1. LiLuO₂ [I4₁/amd]: r2SCAN electronic permittivity 3.65, lowest optical vibration at Γ 121 cm⁻¹, highest vibration at Γ, with the longitudinal shift 690 cm⁻¹